First-principles data

| Formula | Symmetry | Method | Absorption cross section per unit volume of a small sphere in water from 400 to 700 nm [μm²/μm³] | Absorption cross section per unit volume of a small sphere in water from 700 to 1350 nm [μm²/μm³] |
|---|---|---|---|---|
| Fe3SnGe2 | P6/mmm, no. 191 | r²SCAN | 14 | 5.0 |